formula; symmetry; case; method; remark; surface formation energy [J/m²]; experimental value
Hf₃LaN₄; P6₃/mmc; (10-11) surface; r2SCAN; -; 1.91; -
B₂BaHfO₆; R-3c; (10-14) surface; r2SCAN; -; 0.78; -
Ba₄FeNbO₈; P2₁/c; (10-2) surface; r²SCAN+U; -; 0.75; -
Al₃FeLu₂; R-3m; (01-15) surface; r2SCAN; -; 1.67; -
P4Se5; Pna21; (211) surface; r²SCAN+D4; perhaps lowered by a distortion; 0.12; -
MgO₉Zr₄; C2/m; (311) surface; r2SCAN; -; 1.08; -
WC-type zirconium monotelluride; -; (10-10) surface; r2SCAN; -; 1.29; -
AlFeMn; P6₃/mmc; (21-30) surface; r2SCAN; perhaps lowered by a distortion; 2.05; -
HfGeO₄ (hafnium germanate); I4₁/amd; (310) surface; r2SCAN; -; 1.25; -
CrMoO4; Cmmm; (112) surface; r2SCAN; -; 1.37; -
TaB; Cmcm; (010) surface, another cut; PBEsol; -; 4.13; -
CdTe₃Zn₂; Cc; (22-1) surface; r²SCAN+rVV10; -; 0.52; -
LuMg2Cr3S8; R-3m; (11-23) surface; r2SCAN; may be polar; 0.83; -
Sc3Ni3Ga; Cmcm; (023) surface, no spin; r2SCAN; -; 1.71; -
chalcopyrite cadmium tin arsenide; -; (101) surface; r2SCAN; -; 0.57; -
As2Se2S; C2/m; (40-1) surface; r²SCAN+rVV10; -; 0.27; -
Ni₄Sr₃Zn₄; Immm; (411) surface, spin polarisation off; r2SCAN; -; 0.59; -
modified spinel cobalt orthosilicate; -; (001) surface; r2SCAN; may be polar; 1.46; -
Co4Ga3Sn; R-3m; (11-20) surface; r2SCAN; -; 1.32; -
spinel sodium tungstate; -; (100) surface; r2SCAN; -; 0.54; -
Heusler Fe₂GaTi; -; (100) surface; r2SCAN; -; 1.93; -
Fe₃Mn₁₃; Amm2; (010) surface; r2SCAN; -; 1.80; -
A-site-ordered perovskite AgCu₃O₁₂V₄; -; (110) surface; r2SCAN; -; 0.79; -
diamond cubic silicon; -; (111) surface; r2SCAN; -; 1.77; surface energy 1.24 J/m² ((111) face, at low temperature)